First-principles data

| compound | space group | method | remark | excess enthalpy over a mechanical mixture of P-3m1 ZrTe2 and P-3m1 ZrSe2 [meV atom⁻¹] |
|---|---|---|---|---|
| Zr4TeSe7 | P3m1 | r2SCAN+rVV10 | doubtful: it includes the strain energy of another functional's geometry | 5.409 |